crystal	space group	system	method	remark	E_vac − E_VBM [eV]	measured
SnS2	-	Se_S in a sheet, site fraction 1/24	PBEsol	-	6.65	-
α-Sn	Fd-3m	(111) surface, 7.6 Å film, hydrogen-capped	r²SCAN+rVV10	-	4.82	-
wurtzite InSb	P63mc, #186	(11-20) face, 4.7 Å thick film	PBE	-	4.99	InSb (F-43m): ionisation energy = 4.77 eV
CdInAlO4	R3m	(11-20) surface, 8.4 Å film	TPSS	-	5.79	-
Pb3S2Se	P-3m1, #164	(11-20) face, 4.2 Å thick film	LDA	-	4.98	-
Ga3AlN2P2	Cm	(010) surface, 8.8 Å film	LDA	-	5.52	-
fluorite CdF2	Fm-3m, #225	(111) face, 19.0 Å thick film	PBEsol	-	8.29	CdF2 (Fm-3m): ionisation energy = 11.7 eV (photoemission threshold, UPS)
CdSb-type ZnSb	-	(100) face, 9.4 Å thick film	LDA	-	4.98	-
Hg2ZnTe3	Imm2	(010) surface, 13.8 Å film	PBE+D3	-	4.95	-
ScSbSe2Te	-	2D sheet	PBEsol	doubtful	4.66	-
AlSb	-	(110) face, 10.9 Å thick film	PBEsol	-	4.87	ionisation energy = 5.22 eV (single crystal, (110) face, 2e+17 carriers per cm³, 300 K, p-type, photoemission threshold)
ScZnAlO4	R3m	(11-20) surface, 4.9 Å film	HSEsol	-	7.04	-
LiNbO3-type MgSiO3	-	(11-20) face, 9.7 Å thick film	PBE+D3(BJ)	-	6.40	-
Al2PAs	P3m1	(11-20) surface, 11.9 Å film	PBE	-	5.48	-
Li2PbGeS4	I-42m	(100) surface, 13.0 Å film	HSE06@PBE	-	6.80	-
zinc-blende CuCl	F-43m, #216	(110) face, 9.4 Å thick film	HSE06	-	6.42	-
orthorhombic CaCl2	Pnnm, #58	(010) face, 9.6 Å thick film	r2SCAN	-	8.12	-
In2GaAl2As5	Cm, #8	(010) face, 6.2 Å thick film	HSE06@PBE	-	5.49	-
ZnCl2	P42/nmc	sheet, 1 layer	vdW-DF-cx	-	7.72	-
ferroelectric LiNbO3	R3c, #161	(11-20) face, 10.3 Å thick film	PBEsol	-	6.99	-
SrF2	-	(111) slab, ~10 Å thick	revPBE	-	7.62	-
Ba2ZrSnP2Cl2	-	2D sheet	PBEsol	doubtful	3.60	-
SrMgO2	Pnma, #62	(001) face, 11.4 Å thick film	PBE	-	5.51	-
La4N3H3	P2/m	(100) surface, 6.0 Å film	PBE	-	3.63	-